Calculated properties

r2SCAN gives a Zn atom (bonded to 3 O and 1 H; to 4 O without the defect; 1.91 Å from the defect) at an O vacancy holding two H (charge 0; as two H on metals; the missing O was bonded to 2 Ga and 1 Zn; nearest metals Ga at 1.9 Å, Zn at 2.1 Å, Ga at 2.2 Å, In at 3.4 Å and Ga at 3.7 Å) in amorphous InGaZnO4 of low density (5.24 g/cm³) (remark: not checked against measurements; a learned potential made the glass; with the core hole its sign may differ) a Zn 1s XPS binding energy shift (initial-state approximation) referenced to the mean of all Zn sites in the defect-free film of 0.42 eV and a Zn 1s binding energy shift in the initial-state approximation, relative to the same atom without the defect of 0.61 eV.
PBEsol gives the band of the antisymmetric deformation of CH3 bonded to N (mixed with the antisymmetric deformation of CH3 bonded to C; 6 modes per cell) at the reacting site after the step N-H* + Hf(NEtMe)4 → N-Hf(NEtMe)3* + HNEtMe on low-cristobalite SiO2(101) (NH2 coverage: 4.9 nm⁻²) (A_cell = 1.6 nm²) (remark: not checked against measurements; one of several forms of this termination; the product may have lower forms) an IR intensity per cell with the field normal to the surface of 6.2 km/mol.